Calculations on an isolated system of one neutral potassium atom and one neutral thallium atom (Φ = V/VC, with VC the bare-nucleus Coulomb repulsion, lowest electronic state found) with scalar-relativistic r²SCAN (remark: not checked against measurements) yield a screening function Φ(R = 0.3 Å) of 0.120, a screening function Φ(R = 0.35 Å) of 0.0942, a screening function Φ(R = 0.4 Å) of 0.0745, a screening function Φ(R = 0.45 Å) of 0.0595, a screening function Φ(R = 0.5 Å) of 0.0483 and a screening function Φ(R = 0.6 Å) of 0.0330.

Calculations on an isolated pair of neutral Pd and In atoms (lowest electronic state found, the interaction energy over the bare nuclei's repulsion) with scalar-relativistic r²SCAN (remark: not checked against measurements) yield a screening function Φ(R = 1.4 Å) of 0.00188, a screening function Φ(R = 1.5 Å) of 0.00124, a screening function Φ(R = 1.6 Å) of 0.000792, a screening function Φ(R = 1.8 Å) of 0.000247, a screening function Φ(R = 2 Å) of -1.88e-05 and a screening function Φ(R = 2.2 Å) of -0.000141.

Calculations on an isolated pair of neutral Ge and Xe atoms (lowest electronic state found, the interaction energy over the bare nuclei's repulsion) with scalar-relativistic r²SCAN (remark: not checked against measurements) yield a screening function Φ(R = 0.3 Å) of 0.123, a screening function Φ(R = 0.35 Å) of 0.0973, a screening function Φ(R = 0.4 Å) of 0.0780, a screening function Φ(R = 0.45 Å) of 0.0618, a screening function Φ(R = 0.5 Å) of 0.0496 and a screening function Φ(R = 0.6 Å) of 0.0336.

With scalar-relativistic r²SCAN, we obtain for an isolated system of one neutral scandium atom and one neutral technetium atom (Φ = V/VC, with VC the bare-nucleus Coulomb repulsion, lowest electronic state found) (remark: not checked against measurements) a screening function Φ(R = 0.25 Å) of 0.181, a screening function Φ(R = 0.3 Å) of 0.145, a screening function Φ(R = 0.35 Å) of 0.114, a screening function Φ(R = 0.4 Å) of 0.0906, a screening function Φ(R = 0.45 Å) of 0.0732 and a screening function Φ(R = 0.5 Å) of 0.0598.